First-principles data

| crystal | symmetry | method | remark | result | lab value |
|---|---|---|---|---|---|
| NaCl(110) deposited on CeO2(110) | - | r²SCAN+rVV10 | - | separation work 0.969 J/m^2; shortest nearest-neighbour distance across the interface 2.36 Å; interface dipole potential 1.86 eV | - |
| LaRhO3(100) deposited on cubic LaAlO3(110) | - | r²SCAN+rVV10 | - | separation work 3.58 J/m^2; shortest nearest-neighbour distance across the interface 1.93 Å; interface dipole potential -0.598 eV | - |
| ZrSSe/PdS2 vdW heterojunction | - | r²SCAN+rVV10 | - | Eb 15.1 meV/Å²; van der Waals gap 3.23 Å; interface dipole energy 0.114 eV | - |
| Fm-3m NaBr(110) on F-43m InP(110), fit 2 | - | r²SCAN+rVV10 | - | separation work 0.693 J/m^2; shortest nearest-neighbour distance across the interface 2.84 Å; interface dipole potential -0.891 eV | - |
| anatase HfO2 | I41/amd | r2SCAN | - | formation energy per atom -3.77 eV atom⁻¹ | HfO2 (monoclinic, P21/c): formation enthalpy = -1140 kJ/mol (298 K) |
| MgO(100)/TmN(100) interface | - | r²SCAN+rVV10 with HSE06 band edges | 4f levels left out | VBM of the film relative to the substrate -2.69 eV; CBM of the film relative to the substrate 3.06 eV | - |
| Au(111) deposited on CaWO4(112) | - | r²SCAN+rVV10 | this method failed a lab check: work of separation | separation work 0.491 J/m^2 | - |
| CuInSe2(110)/LiZnP(110) interface | - | r²SCAN+rVV10 with HSE06 band edges | - | VBM of the film relative to the substrate -0.300 eV; CBM of the film relative to the substrate -1.41 eV | - |
| MgAl2O4(110) deposited on Pb2ZrTiO6(100) [perovskite (110)], lattice match 2 | - | r²SCAN+rVV10 | - | shortest nearest-neighbour distance across the interface 1.83 Å | - |
| Yb/BeTe(001) metal-semiconductor junction | - | r²SCAN with HSE06 band edges | this method failed a lab check: a barrier's change between two contacts on one III–V crystal; this method failed a lab check: a barrier's change between two nitrides or other such compounds on Si or Ge | n-SBH 0.669 eV; p-SBH 1.74 eV | - |
| HfSiS(001)/rhombohedral Al2O3(01-12) | - | r²SCAN+rVV10 with HSE06 band edges | this method failed a lab check: a barrier's change between two metals on one substrate | n-SBH 4.68 eV; p-SBH 3.51 eV | - |
| Pb2OClF(001) deposited on Cs2S3(110) | - | r²SCAN+rVV10 | - | separation work 0.450 J/m^2; shortest nearest-neighbour distance across the interface 2.84 Å; interface dipole potential 1.13 eV | - |
| Cd/a-Al2O3 stack | - | r2SCAN | a learned potential made the glass | work function of the separated electrode 3.88 eV; unrelaxed work of separation 0.479 J/m^2 | - |
| MgS(100)/PbSb2O6(10-12) interface | - | r²SCAN+rVV10 with HSE06 band edges | - | VBM of the film relative to the substrate 0.691 eV; CBM of the film relative to the substrate 1.31 eV | - |
| Ti3NbC3H | No. 160 | r2SCAN | - | bulk modulus B0 227 GPa | - |
| Zr4Hf5 | No. 193 | r2SCAN | - | shear modulus of elasticity 61 GPa; Young's modulus E 154 GPa | - |
| CaS(100)/ZrMo2O8(001) interface | - | r²SCAN+rVV10 with HSE06 band edges | - | VBM of the film relative to the substrate 2.94 eV; CBM of the film relative to the substrate 2.01 eV | - |
| MgO(100)/Pb2OClF(010) interface | - | r²SCAN+rVV10 with HSE06 band edges | - | VBM of the film relative to the substrate 0.916 eV; CBM of the film relative to the substrate 4.27 eV | - |
| HfNI/BiITe vdW heterojunction | - | r²SCAN+rVV10 with HSE06 band edges | - | CBM of the top layer relative to the bottom layer 0.740 eV | - |
| NaF(100)/MgSc2S4(100) interface | - | r²SCAN+rVV10 with HSE06 band edges | - | VBM of the film relative to the substrate -2.90 eV; CBM of the film relative to the substrate 3.32 eV | - |
| hexagonal MoTe2(0001) deposited on hexagonal BN(0001) | - | r²SCAN+rVV10 | - | separation work 0.352 J/m^2; shortest nearest-neighbour distance across the interface 3.63 Å; interface dipole potential 0.263 eV | - |
| WSi on amorphous Al2O3 | - | r2SCAN | a learned potential made the glass; this method failed a lab check: effective work function on HfO₂ | EWF 4.17 eV | - |
| Zr12O13 | No. 5 | r2SCAN | - | total magnetic moment per atom 0.00 Bohr magnetons per atom | - |
| ZrC(100) deposited on cubic ZnS(100) | - | r²SCAN+rVV10 | this method failed a lab check: work of separation | separation work 1.11 J/m^2 | - |
| Pm-3m KZnF3(110) on P4mm BaTiO3(110), fit 2 | - | r²SCAN+rVV10 with HSE06 band edges | - | VBM of the film relative to the substrate -1.74 eV; CBM of the film relative to the substrate 1.35 eV | - |
| LiF(100)/LaCuOS(102) interface, lattice match 2 | - | r²SCAN+rVV10 with HSE06 band edges | - | VBM of the film relative to the substrate -5.01 eV; CBM of the film relative to the substrate 3.98 eV | - |
| Pm-3m KMgF3(100) on Cmc21 SrBi2Ta2O9(100) | - | r²SCAN+rVV10 | - | shortest nearest-neighbour distance across the interface 2.05 Å | - |
| CdTe(110)/CaMg2N2(10-11) interface, lattice match 3 | - | r²SCAN+rVV10 with HSE06 band edges | - | VBM of the film relative to the substrate 0.0554 eV; CBM of the film relative to the substrate -1.96 eV | - |
| ZrN(100) deposited on Ba2Nb5O9(001) | - | r²SCAN+rVV10 | - | separation work 1.43 J/m^2; shortest nearest-neighbour distance across the interface 2.29 Å; contact potential difference -0.942 eV | - |
| SiH/In2Se3-oct vdW heterojunction | - | r²SCAN+rVV10 with HSE06 band edges | unreliable, as it has next to no gap; this method failed a lab check: barrier for holes | VBM of the bottom layer relative to the top layer -1.17 eV | - |
| LiF(100)/CsH(100) interface | - | r²SCAN+rVV10 with HSE06 band edges | - | VBM of the film relative to the substrate -4.75 eV; CBM of the film relative to the substrate 3.88 eV | - |
| CaF2(111) deposited on MgTi2O5(001) | - | r²SCAN+rVV10 | - | separation work 0.685 J/m^2; shortest nearest-neighbour distance across the interface 1.97 Å; interface dipole potential 0.373 eV | - |